First-principles data

With DFT (r2SCAN), we obtain for Mg3Cu4Al2 (C2/m) a formation energy of -0.13 eV/atom.
Calculations on BaCe2PdS5 (I4/mcm) with DFT (r2SCAN) yield a formation energy of -1.92 eV/atom.
With r²SCAN+U, we obtain for trimanganese bis(orthophosphate) (P-1) a formation energy of -2.41 eV/atom. In experiments on Mn3(PO4)2 (amorphous), the formation enthalpy is -737.5 kcal/mol, or -2.46 eV/atom (amorphous or colloidal precipitate).
Calculations on KTmGeCl6 (P312) with r²SCAN+rVV10 yield a formation energy of -2.03 eV/atom.
Calculations on Au5 F21 Tb2 (P-1) with DFT (r2SCAN) yield a formation energy of -2.14 eV/atom.
Calculations on I6 Rb1 Sn1 Tm1 (P312) with r²SCAN+rVV10 yield a formation energy of -1.25 eV/atom.
Calculations on Ag2ScF5 (Pnma) with DFT (r2SCAN) yield a formation energy of -2.72 eV/atom.
With r²SCAN+rVV10, we obtain for Cs1 I3 Li2 (Cmcm) a formation energy of -1.51 eV/atom.
Calculations on B10 Fe1 La2 (Pbam) with DFT (r2SCAN) yield a formation energy of -0.58 eV/atom.
With DFT (r2SCAN), we obtain for Cu1 La2 Sc1 (P4mm) a formation energy of -0.04 eV/atom.
Calculations on Ag5 Al7 (Pmm2) with DFT (r2SCAN) yield a formation energy of 0.00 eV/atom.
With r²SCAN+rVV10, we obtain for C4H6O4Zn (P21/c) a formation energy of -0.76 eV/atom.
Calculations on Pt3 Rh4 W2 (C2/m) with DFT (r2SCAN) yield a formation energy of -0.21 eV/atom.
Calculations on Be22 Re1 (Fd-3m) with DFT (r2SCAN) yield a formation energy of -0.07 eV/atom.
Calculations on Fe2 Hf3 Ni1 (P4/mmm) with DFT (r2SCAN) yield a formation energy of -0.23 eV/atom.
With DFT (r2SCAN), we obtain for L21 Fe2MnSi a formation energy of -0.18 eV/atom.